Simulation summary

- tetragonal O6PbSrTi2 [No. 99]: DFT (PBE) theoretical Eg^dir 2.432 eV